compound, symmetry, method, frequency of the lowest Γ-point optical mode (negative values denote imaginary frequencies) [cm⁻¹]
HfZr2CN2, Immm, PET-MAD-S 1.6 (machine-learned potential), 134.6
Zn5S3SeTe, Imm2, DFT-PBE, 46.49